Within SOGGA11, SrMg2P2 in I4/mmm is found to have an energy of formation of -1.0 eV/atom.
Within optB88-vdW, Ba2RuAgC in P4/mmm (remark: doubtful: it includes the strain energy of another functional's geometry) is found to have an energy of formation of 0.0 eV/atom.
In4AlAs5 in I-4m2 was studied in r2SCAN (remark: without LO-TO splitting), where its top optical phonon equals 347 cm-1.
Ca2AgSb in Fm-3m was studied in PBEsol, where its energy of formation equals -0.7 eV/atom.
NbVMo4 in Cmmm was studied in PBEsol (remark: without LO-TO splitting), where its top optical phonon equals 273 cm-1.
Within MACE-MPA-0 (machine-learned potential), W4Cu in I4/mmm is found to have a lowest optical phonon at the zone centre (negative if imaginary) of 73.79 cm⁻¹.
Within optPBE-vdW, LaFe2Ga2 in I4/mmm is found to have a volume of 18 Å³/atom.
SnSi3 in R3m (+1.6% biaxial strain in the (0001) plane) was studied in PBEsol, where its energy relative to the unstrained cell equals 5.816 meV/atom and its mean in-plane stress, positive in tension equals 2.527 GPa.